Within DD-PBE0, the O-site F dopant in amorphous InGaZnO (In/Ga/Zn = 5/1/6) (at an O site originally bonded to Ga at 1.84 Å, In at 2.06 Å, In at 2.16 Å) (remark: a learned potential made the glass; not checked against measurements; one site in one model; includes a lasting rearrangement of the glass) is found to have a Fermi level, counted upwards from the conduction band minimum, at which the ion takes two electrons and parts into a neutral O vacancy and a distant ion (charge +1) of -0.01 eV.